Calculated properties

Al2 B3 N5 (space group R3m, rhombohedral) (at 20 GPa) was studied in r2SCAN, where its theoretical energy band gap equals 3.2 eV.
zinc-blende MgSe (space group F-43m) (+1.6% biaxial strain in the (001) plane) was studied in SOGGA11 (remark: doubtful: the cells may be in different spin or electronic states, so their differences needn't come from the stated change), where its theoretical energy band gap equals 3.4 eV. As measured, unstrained MgSe (zincblende, F-43m) has a band gap of 4.0 eV.
Within SCAN+rVV10, Zr6CuIn (space group Pm-3) is found to have a theoretical energy band gap of 0.0 eV.
Within HSE06, Ca1 Ga3 Li1 Ru1 (space group R3m, rhombohedral) (+1.5% biaxial strain in the (0001) plane) is found to have a theoretical energy band gap of 0.0 eV.
Nb1 Ta1 V3 (space group Cm, monoclinic) (at 9 GPa) was studied in HSE12s, where its theoretical energy band gap equals 0.0 eV.
Li4HF3 (space group Pm-3m) was studied in HSE06, where its theoretical energy band gap equals 8.6 eV.
Ti6HfNb2In3 (space group Cmmm) (-1.2% biaxial strain in the (001) plane) was studied in r2SCAN+rVV10+SOC, where its theoretical energy band gap equals 0.0 eV.
Ag1 Li1 Ti4 (space group P4/mmm, tetragonal) was studied in PBEsol+DMFT, where its theoretical energy band gap equals 0.0 eV.
Au1 Ga1 Y1 Zn2 (space group I-4m2, tetragonal) was studied in PBEsol, where its theoretical energy band gap equals 0.0 eV.
Within r2SCAN+rVV10, Hg1 Se1 Sn1 Te1 (space group P-6m2, hexagonal) is found to have a theoretical energy band gap of 0.0 eV.
Ba1 Ca2 I8 Sr1 (space group Immm, orthorhombic) was studied in HSE06, where its theoretical energy band gap equals 4.4 eV.
B3 quicklime was studied in HSE06, where its theoretical energy band gap equals 4.6 eV. In the lab, CaO (Fm-3m) shows a band gap of 7.03 eV.
C1 N2 Ta2 W1 (space group Cm, monoclinic) was studied in LDA, where its theoretical energy band gap equals 0.0 eV.
Cd2 P4 Si1 Sn1 (space group I-4, tetragonal) (on the lattice of Hg2SnSiP4) was studied in r2SCAN, where its theoretical energy band gap equals 1.6 eV.
Ni1 Ti2 W1 (space group Immm, orthorhombic) was studied in PBEsol, where its theoretical energy band gap equals 0.0 eV.
Within WC, B3As2Sb (space group I-4m2) is found to have a theoretical energy band gap of 0.8 eV.
Cd2 Ge1 Te4 (space group I-4, tetragonal) was studied in HSEsol, where its theoretical energy band gap equals 1.3 eV.
gallium niobate (space group I-4m2, tetragonal) was studied in M06-SX, where its theoretical energy band gap equals 3.8 eV.
Ag1 Pt8 (space group I4/mmm, tetragonal) was studied in r2SCAN+D3(BJ)-ATM+SOC, where its theoretical energy band gap equals 0.0 eV.
Within LDA, Al1 Ga4 N4 Sb1 (space group R3m, rhombohedral) is found to have a theoretical energy band gap of 0.0 eV.
Be1 S3 Te2 Zn4 (space group R3m, rhombohedral) (+2% biaxial strain in the (10-10) plane) was studied in PBEsol, where its theoretical energy band gap equals 0.2 eV.
Be5 Hf1 (space group P6/mmm, hexagonal) was studied in LDA+SOC, where its theoretical energy band gap equals 0.0 eV.
Ag2 Mg1 Si2 Sr1 (space group P-3m1, trigonal) was studied in HSE06, where its theoretical energy band gap equals 0.0 eV.
Within M06, CaAg2S2 (space group P-3m1) is found to have a theoretical energy band gap of 2.5 eV.
Ga1 La2 Ni3 (space group P-6m2, hexagonal) was studied in HISS, where its theoretical energy band gap equals 0.0 eV.
Ba2Ta2O7 (space group Imma) (+2.4% shear strain between [001] and [010]) was studied in optB88-vdW, where its theoretical energy band gap equals 3.1 eV.
Within HSE06, K1 O2 Rb1 Tl2 (space group Cm, monoclinic) is found to have a theoretical energy band gap of 1.9 eV.
Within HSE06+D3(BJ), Nb2 Re1 S8 Zr1 (space group P3m1, trigonal) (+0.8% biaxial strain in the (0001) plane) is found to have a theoretical energy band gap of 0.0 eV.
Lu4 N2 S2 Se1 (space group C2/m, monoclinic) (on the lattice of Y4N2S2Se) was studied in HSE06, where its theoretical energy band gap equals 2.6 eV.
Al1 Ga1 Se3 (space group R3c, rhombohedral) was studied in revM06, where its theoretical energy band gap equals 2.5 eV.
Within PBEsol, Hg2SnPbS2 (space group Pm) is found to have a theoretical energy band gap of 0.0 eV.
Within DD-r2SCANH, 8H-silicon carbide (space group P6₃mc, hexagonal) (+3% uniaxial strain along [0001]) is found to have a theoretical energy band gap of 2.8 eV. As measured, unstrained SiC (8H, P63mc) has a band gap of 2.86 eV (indirect, exciton gap).